Simulation summary

| formula | case | theory | remark | segregation energy from a substitutional site in bulk Ru (negative if bound) [eV] |
|---|---|---|---|---|
| Al at the (11-23)[1-100] symmetric tilt grain boundary of hcp Ru | X_Ru substitutional at the GB, distance to GB plane 0.6 Å, one X atom per 0.83 nm² | r2SCAN | this method missed its lab check | -0.70 |